monoclinic HfO2 (P21/c), C on O's site next to a vacancy of O, charge -1, spin 1/2, on the O site with 4 Hf at a mean 2.20 Å and the O site with 3 Hf at a mean 2.08 Å, about C1 symmetry, nucleus: Hf with 6 O at 2.03 to 2.24 Å, with the most spin; PBEsol on HSE06 geometries (remark: hardly checked against measurements for such a metal; the orbital term is left out, and may be large; the isotropic part lacks core polarization); isotropic hyperfine coupling constant of ¹⁷⁷Hf 219 MHz; ¹⁷⁷Hf dipolar HFC A_dip (A∥ = A_iso + 2A_dip) 14.1 MHz
TaSi2 (P6222, #180), randomly distributed Ta vacancies, defect-to-lattice-site ratio 5.8:100, corresponding to 17% of the tantalum positions; GGA-PBEsol; atomic RMSD from ideal lattice sites 0.10 Å; largest principal strain against the perfect crystal at equal volume (in any cell, uncertain by up to 2 points) 0.7 %